Computed values

- zincblende gallium phosphide, cerium incorporated on the gallium sublattice: r²SCAN d_min(Ce–P), q = +1 2.60 angstrom, magnitude of the Ce displacement from its lattice site for defect charge +1 1.03 angstrom, d_min(Ce–P), q = 0 2.64 angstrom, magnitude of the Ce displacement from its lattice site for defect charge 0 1.02 angstrom